Task: estimate the r²SCAN+rVV10 result for Sn3O2 (C2221).
Answer: mass density 6.00 g cm⁻³, ΔE vs. competing phases 45 meV/atom, cohesive energy of the solid 4.35 eV atom⁻¹ and DOS(E$_F$) 0.02 per eV per atom

Q: What does r2SCAN meta-GGA give for Ba3LaCuAs4 (P21/m)?
A: The mass density is 5.32 g cm⁻³, the ΔE vs. competing phases is 76 meV/atom and the cohesive energy of the solid is 4.04 eV atom⁻¹.

Task: estimate the r²SCAN+rVV10 result for AsCo$_3$P (No. 11).
Answer: mass density 7.87 g cm⁻³, ΔE vs. competing phases 36 meV/atom, cohesive energy of the solid 4.65 eV atom⁻¹ and DOS(E$_F$) 0.44 per eV per atom

Q: What does r2SCAN meta-GGA give for Al$_2$MoO$_5$ (No. 58)?
A: The mass density is 4.06 g cm⁻³, the ΔE vs. competing phases is 85 meV/atom and the cohesive energy of the solid is 6.15 eV atom⁻¹.

Task: estimate the r2SCAN meta-GGA result for Mo$_3$N$_4$ (No. 12).
Answer: mass density 7.99 g cm⁻³, cohesive energy of the solid 5.70 eV atom⁻¹ and DOS(E$_F$) 0.08 per eV per atom

Task: estimate the r²SCAN+rVV10 result for PtSe (No. 131) (ISPIN = 1).
Answer: mass density 10.66 g cm⁻³ and cohesive energy of the solid 4.75 eV atom⁻¹

Q: What does r²SCAN+rVV10 give for IrZn2Sb (No. 63)?
A: The mass density is 10.51 g cm⁻³, the ΔE vs. competing phases is 199 meV/atom, the cohesive energy of the solid is 3.56 eV atom⁻¹ and the DOS(E$_F$) is 0.33 per eV per atom.

Task: estimate the r²SCAN+rVV10 result for germanium monotelluride (GeTe) (No. 166) (ISPIN = 1).
Answer: mass density 5.84 g cm⁻³, cohesive energy of the solid 3.35 eV atom⁻¹ and DOS(E$_F$) 0.034 per eV per atom
Experimentally, GeTe (R3m) has a density of 6.19 g/cm³ (298 K) and a cohesive energy of 589 kJ/mol (heats of formation).

Task: estimate the r²SCAN+rVV10 result for Bi3GaSe6 (R-3m).
Answer: mass density 7.44 g cm⁻³, ΔE vs. competing phases 166 meV/atom, cohesive energy of the solid 3.02 eV atom⁻¹ and DOS(E$_F$) 0.37 per eV per atom

Task: estimate the r2SCAN meta-GGA result for Co$_3$Ge$_5$Ni$_{24}$ (No. 221).
Answer: mass density 9.28 g cm⁻³, ΔE vs. competing phases 33 meV/atom, cohesive energy of the solid 4.66 eV atom⁻¹ and DOS(E$_F$) 0.81 per eV per atom

Task: estimate the r2SCAN meta-GGA result for CuFe$_2$S$_2$Se$_2$Tl (No. 37).
Answer: mass density 4.93 g cm⁻³, ΔE vs. competing phases 28 meV/atom and cohesive energy of the solid 3.77 eV atom⁻¹

Q: What does r2SCAN meta-GGA give for ScGa5As (P21/c)?
A: The mass density is 5.56 g cm⁻³, the ΔE vs. competing phases is 64 meV/atom, the cohesive energy of the solid is 3.40 eV atom⁻¹ and the DOS(E$_F$) is 0.24 per eV per atom.

Q: What does r²SCAN+rVV10 give for Mn$_2$Sb$_4$Zn$_3$ (No. 164)?
A: The mass density is 6.68 g cm⁻³, the ΔE vs. competing phases is 114 meV/atom, the cohesive energy of the solid is 2.59 eV atom⁻¹ and the DOS(E$_F$) is 0.23 per eV per atom.

Task: estimate the r²SCAN+rVV10 result for Au$_2$HfS$_3$ (No. 166).
Answer: mass density 9.20 g cm⁻³, ΔE vs. competing phases 288 meV/atom, cohesive energy of the solid 4.57 eV atom⁻¹ and DOS(E$_F$) 0.42 per eV per atom

Task: estimate the r²SCAN+rVV10 result for GeMnS$_3$ (No. 4).
Answer: mass density 3.30 g cm⁻³, ΔE vs. competing phases 31 meV/atom and cohesive energy of the solid 4.01 eV atom⁻¹

Q: What does r²SCAN+rVV10 give for YCr2As3 (P63/mmc)?
A: The mass density is 6.11 g cm⁻³, the ΔE vs. competing phases is 48 meV/atom, the cohesive energy of the solid is 4.34 eV atom⁻¹ and the DOS(E$_F$) is 0.12 per eV per atom.

Task: estimate the r2SCAN meta-GGA result for Ca3AgCoFe3O12 (R3).
Answer: mass density 5.20 g cm⁻³, ΔE vs. competing phases 86 meV/atom, cohesive energy of the solid 4.92 eV atom⁻¹ and DOS(E$_F$) 0.18 per eV per atom

Q: What does r²SCAN+rVV10 give for iron arsenide (FeAs) (No. 139)?
A: The mass density is 5.79 g cm⁻³, the cohesive energy of the solid is 3.90 eV atom⁻¹ and the DOS(E$_F$) is 0.485 per eV per atom.
Experiment gives FeAs (Pnma) a density of 7.83 g/cm³.

Q: What does r2SCAN meta-GGA give for Ho2(SO4)3 (Pbcn)?
A: The mass density is 3.76 g cm⁻³ and the ΔE vs. competing phases is -232 meV/atom.
Measurements on Ho2(SO4)3 (phase not stated) find a density of 3.83 g/cm³ (296 K, sample not very pure, pycnometry).

Task: estimate the r2SCAN meta-GGA result for FeSiZr (No. 189).
Answer: mass density 6.32 g cm⁻³, ΔE vs. competing phases 29 meV/atom, cohesive energy of the solid 5.68 eV atom⁻¹ and DOS(E$_F$) 0.43 per eV per atom

Q: What does r2SCAN meta-GGA give for CSnV$_2$ MAX phase?
A: The mass density is 7.14 g cm⁻³, the ΔE vs. competing phases is 44 meV/atom, the cohesive energy of the solid is 5.44 eV atom⁻¹ and the DOS(E$_F$) is 0.56 per eV per atom.

Task: estimate the r²SCAN+rVV10 result for SmBe2ScS5 (C2221).
Answer: mass density 3.44 g cm⁻³ and ΔE vs. competing phases 172 meV/atom

Q: What does r2SCAN meta-GGA give for IrO$_5$Sr$_3$ (No. 4)?
A: The mass density is 6.57 g cm⁻³, the ΔE vs. competing phases is 62 meV/atom and the cohesive energy of the solid is 5.29 eV atom⁻¹.

Q: What does r2SCAN meta-GGA give for YAl2O3N (Cmcm)?
A: The mass density is 5.02 g cm⁻³, the ΔE vs. competing phases is 157 meV/atom and the cohesive energy of the solid is 6.42 eV atom⁻¹.